Simulation summary

- tetragonal ZrO2 (P42/nmc) with cation sites 3.12% occupied by Si and O sites 3.12% vacant, uncompensated, stress-free, one quasi-random Zr31SiO62 cell: DFT (LDA) (remark: not checked against measurements) mean optical dielectric constant 6.10
- Pca2₁ HfO2 with 12.5% Cr on cation sites, compensated by vacancies on 3.12% of O sites, stress-free, one quasi-random Hf28Cr4O62 cell: hybrid DFT (HSE06) (remark: not checked against measurements) mean optical dielectric constant 4.45
- Sc-doped tetragonal (P42/nmc) Hf0.5Zr0.5O2 with Sc on 6.25% of cation sites and compensating vacancies on 1.56% of O sites, clamped to the polar phase's (111) plane at -1% biaxial strain, in its own lowest orientation, one quasi-random Hf15Zr15Sc2O63 cell: DFT (r2SCAN) (remark: not checked against measurements; the tetragonal cell is distorted, and is tetragonal only on average) mean optical dielectric constant 4.86
- La,Ce-codoped polar orthorhombic (Pca2_1) Hf0.5Zr0.5O2 with La on 6.25% and Ce on 3.12% of the cation sites and compensating vacancies on 1.56% of the O sites, stress-free, one quasi-random Zr15Hf14La2CeO63 cell: DFT (r2SCAN) (remark: not checked against measurements) mean optical dielectric constant 4.91
- Al,Ti-codoped polar orthorhombic (Pca2_1) Hf0.5Zr0.5O2 with Al on 12.5% and Ti on 6.25% of the cation sites and compensating vacancies on 3.12% of the O sites, stress-free, one quasi-random Hf13Zr13Al4Ti2O62 cell: DFT (LDA) (remark: not checked against measurements; a more distorted form of the stress-free polar phase is lower) mean optical dielectric constant 5.17
- P42/nmc ZrO2 containing 6.25 cation% Gd, 3.12 cation% Si and compensating vacancies on 1.56% of O sites, stress-free, one quasi-random Zr29Gd2SiO63 cell: DFT (LDA) (remark: not checked against measurements) mean optical dielectric constant 5.44
- P21/c Hf0.5Zr0.5O2 with 6.25% of the cations replaced by Ca, charge-balanced by O vacancies at 3.12% site concentration, stress-free, one quasi-random Hf15Zr15Ca2O62 cell: DFT (r2SCAN) (remark: not checked against measurements) mean optical dielectric constant 4.57
- Al,Si-codoped polar orthorhombic (Pca2_1) ZrO2 with Al on 6.25% and Si on 3.12% of the cation sites and compensating vacancies on 1.56% of the O sites, stress-free, one quasi-random Zr29Al2SiO63 cell: DFT (PBEsol) (remark: not checked against measurements; the polar phase is strongly distorted) mean optical dielectric constant 5.33
- tetragonal Hf0.5Zr0.5O2:Si (P42/nmc, Si at 6.25% of cations), clamped to the polar phase's (001) plane at 0% biaxial strain, in its own lowest orientation, one quasi-random Hf15Zr15Si2O64 cell: DFT (PBEsol) (remark: not checked against measurements; the tetragonal cell is distorted, and is tetragonal only on average) mean optical dielectric constant 5.18
- tetragonal (P42/nmc) Hf0.5Zr0.5O2 with Be on 3.12% of the cation sites and compensating vacancies on 1.56% of the O sites, stress-free, one quasi-random Zr16Hf15BeO63 cell: DFT (r2SCAN) (remark: not checked against measurements; the tetragonal cell is distorted, and is tetragonal only on average; the cell is held, and may deform if free) mean optical dielectric constant 4.81
- Ce-substituted Pca2₁ ZrO2, 3.12% of cation sites, stress-free, one quasi-random Zr31CeO64 cell: r²SCAN+rVV10 (remark: not checked against measurements) mean optical dielectric constant 5.13
- Pca2₁ HfO2 with 18.8% Sb on cation sites, compensated by vacancies on 4.69% of O sites, stress-free, one quasi-random Hf26Sb6O61 cell: DFT (LDA) (remark: not checked against measurements) mean optical dielectric constant 5.55
- tetragonal HfO2:Ti (P42/nmc, Ti at 9.38% of cations), stress-free, one quasi-random Hf29Ti3O64 cell: DFT (PBEsol) (remark: not checked against measurements; the tetragonal cell is distorted, and is tetragonal only on average; the cell is held, and may deform if free) mean optical dielectric constant 5.28
- polar orthorhombic (Pca21) HfO2 with La on 6.25% of the cation sites, Sc on 6.25% of the cation sites and compensating vacancies on 3.12% of the O sites, stress-free, one quasi-random Hf28La2Sc2O62 cell: DFT (LDA) (remark: not checked against measurements) mean optical dielectric constant 5.12
- P21/c ZrO2 with 6.25% of the cations replaced by Cd, charge-balanced by O vacancies at 3.12% site concentration, stress-free, one quasi-random Zr30Cd2O62 cell: DFT (r2SCAN) (remark: not checked against measurements) mean optical dielectric constant 4.77
- polar orthorhombic (Pca21) HfO2 with N on 3.12% of the anion sites and compensating vacancies on 1.56% of the O sites, stress-free, Hf32O61N2 cell: DFT (PBEsol) (remark: not checked against measurements) mean optical dielectric constant 5.22
- tetragonal Hf0.25Zr0.75O2:Ge (P42/nmc, Ge at 6.25% of cations), stress-free, one quasi-random Zr23Hf7Ge2O64 cell: DFT (LDA) (remark: not checked against measurements; the cell is held, and may deform if free) mean optical dielectric constant 5.44
- tetragonal P42/nmc ZrO2 with Y and Nb substituting 3.12% and 3.12% of the cations, respectively, stress-free, one quasi-random Zr30YNbO64 cell: hybrid DFT (HSE06) (remark: not checked against measurements) mean optical dielectric constant 4.74
- P42/nmc ZrO2 containing 3.12 cation% Gd, 3.12 cation% Sc and compensating vacancies on 1.56% of O sites, stress-free, one quasi-random Zr30GdScO63 cell: DFT (r2SCAN) (remark: not checked against measurements) mean optical dielectric constant 5.02
- P42/nmc Hf0.5Zr0.5O2 containing 3.12 cation% Y, 3.12 cation% Gd and compensating vacancies on 1.56% of O sites, stress-free, one quasi-random Hf15Zr15YGdO63 cell: hybrid DFT (HSE06) (remark: not checked against measurements) mean optical dielectric constant 4.55
- Nb,N-codoped monoclinic ZrO2 (P21/c) with Nb on 3.12% of cation sites and N on 1.56% of anion sites, stress-free, one quasi-random Zr31NbO63N cell: DFT (LDA) (remark: not checked against measurements) mean optical dielectric constant 5.42
- Ce-doped monoclinic (P21/c) ZrO2 with 12.5% of the cation sites substituted, the dopants filling adjacent cation planes in turn, normal to the polar phase's c axis, stress-free, Zr28Ce4O64 cell: r²SCAN+rVV10 (remark: not checked against measurements) mean optical dielectric constant 5.12
- monoclinic (P21/c) ZrO2 with Si on 12.5% of the cation sites, with the dopants clustered on neighbouring sites, stress-free, Zr28Si4O64 cell: DFT (PBEsol) (remark: not checked against measurements) mean optical dielectric constant 5.05
- monoclinic Hf0.5Zr0.5O2 of space group P21/c doped with Y (6.25% of cation sites) and Ga (6.25% of cation sites), compensated by vacancies on 3.12% of O sites, stress-free, one quasi-random Hf14Zr14Y2Ga2O62 cell: r²SCAN+rVV10 (remark: not checked against measurements) mean optical dielectric constant 4.59